Calculated properties

Ti$_4$GeN$_3$ (space group No. 194) by r2SCAN meta-GGA => logarithmic mean energy of the phonons that couple in r2SCAN 31.9 meV, London penetration depth without defects in r2SCAN 57 nm, coherence length without defects in r2SCAN 105 nm, spread of the superconducting gap over the Fermi surface in r2SCAN 49 %, product of λ and the phonons' mean square energy in r2SCAN 917 meV²
NbPS (space group No. 71) by r2SCAN meta-GGA => logarithmic mean energy of the phonons that couple in r2SCAN 19.5 meV, London penetration depth without defects in r2SCAN 91 nm, coherence length without defects in r2SCAN 80 nm, spread of the superconducting gap over the Fermi surface in r2SCAN 131 %, product of λ and the phonons' mean square energy in r2SCAN 388 meV²
Pd2In3 (space group P-3m1) by r2SCAN meta-GGA => logarithmic mean energy of the phonons that couple in r2SCAN 11.3 meV, product of λ and the phonons' mean square energy in r2SCAN 41 meV²
LiRuGe (space group No. 63) by r2SCAN meta-GGA => logarithmic mean energy of the phonons that couple in r2SCAN 18.9 meV, product of λ and the phonons' mean square energy in r2SCAN 157 meV²
MoRu$_7$ (space group No. 187) by r2SCAN meta-GGA => logarithmic mean energy of the phonons that couple in r2SCAN 23.0 meV, London penetration depth without defects in r2SCAN 40 nm, coherence length without defects in r2SCAN 170 nm, spread of the superconducting gap over the Fermi surface in r2SCAN 45 %, product of λ and the phonons' mean square energy in r2SCAN 309 meV²